SI [Aea2] (on the lattice of SBr) was studied in r2SCAN+rVV10, where its effective mass of electrons equals 0.55 m_0.
Within DFT (PBE), SnSi4C5 [I-4] (remark: doubtful) is found to have an effective mass of electrons of 0.31 m_0.
MgSe2Zn [P3m1] was studied in PBEsol+U, where its effective mass of electrons equals 0.13 m_0.
GaInS2 [R3m] was studied in r2SCAN+D4, where its effective mass of electrons equals 0.19 m_0.
Within DFT (PBE), GaInO3 [Cm] is found to have an effective mass of electrons of 0.16 m_0.
Within DFT (PBE), Cd2HfZrO6 [I4/m] is found to have an effective mass of electrons of 0.28 m_0.
SSe3W2 [Cm] was studied in optB88-vdW (remark: doubtful), where its effective mass of electrons equals 0.57 m_0.
Mg2NbO6Sc [P4/mmm] was studied in r2SCAN meta-GGA, where its effective mass of electrons equals 0.34 m_0.